{"compound": "fluorine substituting for oxygen in amorphous InGaZnO4 with a low density of 5.24 g/cm³", "system": "at an O site with original bond lengths of 1.81 and 1.86 Å (Ga–O) and 2.00 Å (Zn–O)", "method": "HISS", "remark": "a learned potential made the glass; not checked against measurements; one site in one model", "Fermi level, counted upwards from the conduction band minimum, at which the ion takes two electrons and parts into a neutral O vacancy and a distant ion (charge +1) [eV]": 0.23}